r2SCAN gives TiNiCuIn (F-43m) (remark: without LO-TO splitting) a highest Γ-point phonon frequency of 227 1/cm.
PBEsol+DMFT predicts that Y2Rh6BC (Fm-3m) has a largest long-lived d-shell local moment in the paramagnetic state of 0.088 Bohr magnetons, a largest unscreened (instantaneous) d-shell local moment of 1.230 Bohr magnetons and an effective mass enhancement of 1.161.
MACE-MPA-0 (machine-learned potential) predicts that MgTl2SeSTe2 (P1) (remark: without LO-TO splitting) has a highest Γ-point phonon frequency of 268 1/cm.
PBEsol+D3 predicts that KNa2ZnH5 (Immm) has an atomic volume of 12.2 Å³/atom.
r2SCAN+D4 predicts that AlSe (Pnnm) (remark: without LO-TO splitting) has a highest Γ-point phonon frequency of 446 1/cm.
r2SCAN gives Sr2Si3Al (P-6m2) (remark: doubtful) a density of states within about 0.2 eV of the Fermi energy of 0.422 states/eV per atom.
PET-OMAD-S (machine-learned potential) gives Ti2CN4 (P-3m1) (remark: without LO-TO splitting) a highest Γ-point phonon frequency of 2076 1/cm.
r2SCAN gives Rb2NaCaF6 (Fm-3m) (at 12 GPa) (remark: doubtful: a missing or small moment may come from starting with too little spin, or none) a theoretical bandgap energy of 0.00 eV.
HSE06 gives cubic BN (+4.5% shear strain between [110] and [001]) a theoretical bandgap energy of 5.77 eV. As measured, unstrained BN (cubic, F-43m) has a band gap of 6.5 eV.
PBEsol gives HfZn3 (Pm-3m) (on the lattice of NbZn3) a density of states within about 0.2 eV of the Fermi energy of 0.559 states/eV per atom, an average band velocity magnitude at EF of 5.044 10⁵ m/s, a GH of 64.56 GPa, a VRH Young's modulus of 171.0 GPa, an elastic modulus C11 of 203.2 GPa and an elastic modulus C12 of 141.7 GPa.
r2SCAN gives Nb5Cr (Cmmm) an atomic volume of 17.0 Å³/atom.
PBEsol predicts that InB3N4 (P-43m) (+2% biaxial strain in the (111) plane, other dimensions held) has an E_strain of 11.99 meV/atom and a direction-averaged in-plane stress σip (positive for tension) of 12.02 GPa.